First-principles data

[r2SCAN+rVV10] a-In-Ge-Sn-O (cation ratio In:Ge:Sn = 64:30:6) (remark: a learned potential made the glass): high-frequency dielectric constant = 4.04, static permittivity εs = 13.9